{"compound": "coincidence interface of Ir(111) with N-terminated TiN(111)", "system": "lattices matched 16:13 by surface cells, in-plane rotation 13.9°, TiN lattice strained to fit by 0.8% and 0.8%", "method": "DFT-r2SCAN", "remark": "an idealized interface", "minimum interfacial Ir-N distance [Å]": 1.98, "minimum interfacial Ir-Ti distance [Å]": 2.95}